CuInP2S6-type monolayer of CuBiP2S6 in its polar form, polar form with dipole up, applied vertical field D/ε0, positive upward, atoms fixed | LDA (remark: not checked against measurements) | out-of-plane electronic sheet polarizability divided by ε_0 (slope of the potential step as a function of field) 5.28 Å